{"formula": "Ir₃NiMn₄", "sg": "P4/mmm, #123", "xc": "r2SCAN", "largest atomic moment [μB]": 3.52, "magnetisation [T]": 0.00, "size of the spin polarisation at Fermi level [%]": 0.0, "lead of parallel spins over the best other order [meV per magnetic atom]": -86}